When tetragonal CeLaLi2F8 (space group I-4, No. 82) is calculated with r2SCAN+U, the saturation magnetization is 0.072 T.
When tetragonal Au2CuTa (space group P4/mmm, No. 123) is calculated with r²SCAN, the shortest Cu–Au distance is 2.69 angstrom and the shortest Ta–Au distance is 2.87 angstrom.